[DFT (r2SCAN)] CaPt2Be2 (I4/mmm), (001) surface: surface formation energy = 1.18 J/m2